HSE06 with spin-orbit coupling where it matters, at 300 K gives Zn2AgLuTe4 [R3m] a conduction-band DOS effective mass from HSE06 of 1.73 m0.
r2SCAN+rVV10 gives Os3O6Br4 [Pmmm] a calculated VBM–CBM gap of 0.0 eV.
DFT (r2SCAN) predicts that luzonite-type In0.25Ga0.75P [P-43m] has a volume of 22 Å^3/atom.
hybrid DFT (HSE06) gives GeSiB2As4O13 [P1] (remark: without LO-TO splitting) a top zone-centre optical mode of 1379 cm-1.
LAK predicts that La3LiSe4 [I4/mmm] has a density ρ of 5.34 g/cm3 and a density of states at the Fermi level of 0.42 per eV per atom.
DFT (r2SCAN) predicts that Rh2Te [I4/mmm] has a G of 54.3 GPa and an elastic modulus of 147 GPa.
r2SCAN+rVV10 predicts that the (10-2) surface of AgTe7 [C2] has a surface energy per unit area of 0.3 J m-2.
DFT (r2SCAN) gives ScHf3B2BiS [P3m1] a volume of 18 Å^3/atom.
r2SCAN+rVV10 predicts that Tc2YSi2 [I4/mmm] (remark: the magnetic order is undecided) has a magnetic moment per atom of 0.1 μ_B/atom.
hybrid DFT (HSE06) gives Sn3Ca2O8 [R-3m] a calculated VBM–CBM gap of 4.2 eV.
r2SCAN+rVV10 gives PbSi2O6 [C2/c] a G of 48 GPa and an elastic modulus of 121 GPa.
Boltzmann equation in PET-MAD, on a structure that the potential relaxed and DFT didn't predicts that CoLiSiO4 [P4122] (temperature: 300) has an isotropic average of the lattice thermal conductivity κl at 300 K from MLP-based BTE calculations of 35.73 W/mK, a lattice contribution to the thermal conductivity at 300 K, maximum over all directions (Boltzmann transport, machine-learnt potential) of 35.87 W/mK, a smallest principal value of the MLIP-based BTE lattice thermal conductivity tensor at 300 K of 35.44 W/mK, a ratio of largest to smallest principal lattice thermal conductivity at 300 K from the phonon Boltzmann equation with a machine-learnt potential of 1.01, an average lattice thermal conductivity without isotope scattering at 300 K from the Boltzmann transport equation with a machine-learned interatomic potential of 36.17 W/mK and an average phonon linewidth-to-frequency ratio at 300 K from the Boltzmann transport equation with a machine-learned interatomic potential of 0.41 %.